Task: estimate the HSE result for the (100) surface of FeIn3Ti2O10 (space group P21) (ending in O over O and 2 O, from the bulk band edges).
Answer: ionization potential 7.37 eV

Q: What does r²SCAN give for a (100)-oriented surface of orthorhombic Sr₂Ta₂O₇ (strontium pyrotantalate) (space group #63) (outermost layer Sr₂Ta₂O₇, subsurface Sr₂Ta₂O₇, from the bulk band edges)?
A: The ionization potential is 5.46 eV.

Q: What does HSE give for the hexagonal ordered WSe₁.₅S₀.₅ (0001) surface (space group #187) (outermost layer Se, subsurface W, Se, Se, W, Se and Se, from the bulk band edges)?
A: The ionization potential is 5.25 eV.

Q: What does HSE give for the monoclinic ordered BaTe₀.₅Se₂.₅ (001) surface (space group #8) (outermost layer Te, subsurface BaSe₂, from the bulk band edges)?
A: The ionization potential is 4.56 eV.

Task: estimate the r2SCAN+rVV10 result for the rhombohedral ordered Mg₀.₅Zn₀.₅Se (112̄0) surface (space group #160) (outermost layer MgZnSe₂, subsurface MgZnSe₂, from the bulk band edges).
Answer: ionization potential 6.18 eV

Q: What does r²SCAN give for the rhombohedral BiAlF₆ (011̄2) surface (space group #148) (outermost layer F, subsurface 2 F, from the bulk band edges)?
A: The ionization potential is 8.92 eV.

Q: What does r²SCAN give for the cubic Ba₂CaSeO₆ (100) surface (space group #225) (outermost layer CaSeO₄, subsurface O, from the bulk band edges)?
A: The ionization potential is 5.71 eV.

Q: What does HSE give for a (001)-oriented surface of orthorhombic CaGa₂S₄ (calcium thiogallate) (space group #70) (outermost layer a half layer of Ca, subsurface S, from the bulk band edges)?
A: The ionization potential is 5.46 eV.

Q: What does r²SCAN give for the monoclinic K₂NaTlO₃ (001) surface (space group #14) (outermost layer 2 O, subsurface NaTl, from the bulk band edges)?
A: The ionization potential is 4.75 eV.

Q: What does r2SCAN+rVV10 give for the orthorhombic V₂MoO₈ (150) surface (space group #35) (outermost layer a half layer of O, subsurface O, from the bulk band edges)?
A: The ionization potential is 8.60 eV.

Task: estimate the HSE result for the tetragonal Ba₅Sb₂OSe (001) surface (space group #123) (outermost layer BaSe, subsurface Ba, from the bulk band edges).
Answer: ionization potential 3.54 eV

Q: What does HSE give for the (116) surface of AgIn2SbTe2 (space group I-4m2) (ending in AgIn2SbTe2 over AgIn2SbTe2, from the bulk band edges)?
A: The ionization potential is 5.14 eV.